- Hf<sub>3</sub>CSb(100) (No. 63), slab thickness = 3.5 Å: r2SCAN density of states within about 0.2 eV of the Fermi energy 0.714 states/eV per atom
- Mn<sub>2</sub>Fe<sub>3</sub>Al<sub>3</sub>(010) (No. 71), slab thickness = 5.9 Å: PBEsol (remark: doubtful) density of states within about 0.2 eV of the Fermi energy 1.065 states/eV per atom, electron spin polarization in an energy window around E<sub>F</sub> -29.40 %, largest atomic spin magnetic moment 1.917 μ_B